Computed values

NiBi2O6 [No. 136], (001) slab, 4.9 Å film by HSE06 hybrid DFT (remark: doubtful) -> theoretical band gap 0.57 eV
Au3Zn5Cu3 [Cm] by DFT (PBEsol) -> density of electronic states g(E) within roughly 0.4 eV on either side of the Fermi level 0.262 states/eV per atom, enthalpy of mixing ΔH_mix from the C2/m end members Au3Cu8 and Au3Zn8 -53.27 meV atom⁻¹
MnCo5 [No. 123], (101) slab, 7.1 Å film by DFT-LDA (remark: doubtful: it includes the strain energy of another functional's geometry) -> specific surface energy 3.62 J/m2
TaTiNb22 [No. 12] by PET-OMat-S (machine-learned potential) -> frequency of the highest optical mode at Γ in the computed cell 214.6 cm⁻¹, enthalpy of mixing ΔH_mix from the Cmmm end members TiNb11 and TaNb11 -0.336 meV atom⁻¹